## ordered GaSb0.25As0.75 (Cm, #8)
rev-vdW-DF2 results
remark: doubtful: it includes the strain energy of another functional's geometry
alloy formation enthalpy from the P63mc parent compounds GaAs and GaSb: 24.69 meV per atom